Calculated properties

With a learned potential, on a structure that it relaxed and DFT didn't, we obtain for In1 Mn7 N2 (space group No. 123) (partner: Fe(001), face: (0 0 1)) a MLIP work of adhesion Wad with Fe(001) (MLIP-relaxed structure, no DFT relaxation) of 3.50 J/m^2.